{"compound": "clean C54-TiSi2(001)", "system": "tricarbonyl(trimethylenemethane)ruthenium adsorbed on a full inhibitor layer of butylphosphonic acid (bound by BuPO3H2 → PC4H10O3* + H*; 3.8 per nm²), less one molecule per cell,, 1.57 nm² surface unit cell", "method": "rev-vdW-DF2//r2SCAN+rVV10", "remark": "not checked against measurements; the slab has a lower form", "molecular adsorption energy (negative if bound) [eV]": -0.65}
{"compound": "monoclinic HfO2", "space_group": "P21/c, #14", "system": "As_Hf, charge -2, spin 1/2, about C1 symmetry, nucleus: O with 3 Hf at 2.04 to 2.14 Å, 3.31 Å from the atom with the most spin", "method": "r2SCAN on HSE06 geometries", "remark": "this charge is never the stable one", "eQV_zz/h at the ¹⁷O nucleus [MHz]": 0.73, "spin-up minus spin-down electron count in the atom's Voronoi cell [electrons]": 0.037}
{"compound": "GaAs", "space_group": "F-43m", "system": "C on As's site at the As core of the 90° Shockley partial, Burgers vector 1/6⟨112⟩, line along ⟨110⟩, glide plane (111), core structure: glide set, with the double-period reconstruction, one defect per 16.0 Å of line", "method": "HSE06 on r2SCAN geometries", "remark": "the same calculation in r2SCAN missed its lab check in Si; includes the potential of a charged line, which depends on the cell", "binding energy to the dislocation in charge state -1 (positive = attractive) [eV]": 0.86}
{"compound": "underdense amorphous InGaZnO4 of density 5.24 g/cm³", "system": "Zn atom (bonded to 4 O; 3.68 Å from the defect) at interstitial H (charge -1; as H on metal; nearest metals In at 1.8 Å, In at 2.8 Å, Ga at 3.0 Å, Zn at 3.2 Å and In at 3.3 Å)", "method": "DFT-r2SCAN", "remark": "not checked against measurements; a learned potential made the glass; usually not the lowest form at this charge; includes a lasting rearrangement of the glass; without the cell's charged background, about 0.2 eV higher per unit of positive charge; with the core hole its sign may differ", "Zn 1s binding energy shift in the initial-state approximation, relative to the Zn mean in the pristine film [eV]": -0.08, "Zn 1s binding energy shift without final-state effects, relative to the same atom in the absence of the defect [eV]": -0.13}